Computed values

| Formula | Case | Theory | Remark | Result |
|---|---|---|---|---|
| wurtzite zinc monoxide | - | rev-vdW-DF2 | has imaginary modes | highest phonon frequency, without LO-TO splitting 547 cm-1; zero-point energy 0.056 eV/atom; vibrational entropy at 298 K per mole of formula units 46.2 J/(mol K) |
| CH3CH2CH2* → CH3CH2CH* + H* on Rh(211) | - | harmonic transition-state theory on rev-vdW-DF2 | this method missed its lab check on barriers | log10 of the forward rate constant in s⁻¹ (200 °C) 10.6; log10 of the forward rate constant in s⁻¹ (300 °C) 11.0; log10 of the forward rate constant in s⁻¹ (400 °C) 11.3; log10 of the backward rate constant in s⁻¹ (300 °C, per site at unit coverages) 8.2 |
| a-In–Ga–Zn–O with cation ratio In:Ga:Zn = 3:1:2 | O atom (neighbours Zn at 1.95 Å (which has 4 O), Zn at 2.06 Å (4 O), In at 2.19 Å (5 O), In at 2.23 Å (6 O); 2.4 Å from the defect) at interstitial H (charge 0; as H on metal; nearest metals Zn at 1.8 Å, In at 2.3 Å, In at 2.8 Å, Zn at 3.0 Å and Ga at 3.1 Å) | r2SCAN meta-GGA | a learned potential made the glass; the structure isn't a minimum in HSE06; this form is never the stable one in HSE06 | isotropic ¹⁷O hyperfine coupling -41.5 MHz; principal ¹⁷O hyperfine value (smallest in size) -27.6 MHz; principal ¹⁷O hyperfine value (middle in size) -28.2 MHz; principal ¹⁷O hyperfine value (largest in size) -68.7 MHz |
| β-gallium sesquioxide | Zn substitutional on Ga (ZnGa), at the 4i position with 4 O nearest neighbours at 1.85 Å on average | r2SCAN with HSE06 band edges + a polaron self-interaction correction | such peaks were too low in GaN; this method missed its lab check on levels | emission peak if radiative (electron capture at charge 0) 1.64 eV |